When cubic Fe6GeSi [Pm-3, no. 200] (1:1 superlattice) is calculated with DFT-PBEsol, the formation energy is -0.22 eV/atom.
When trigonal BaInSnH (barium indium tin hydride) [P3m1, no. 156] is calculated with TASK, the mean electron effective mass is 0.05 m_e.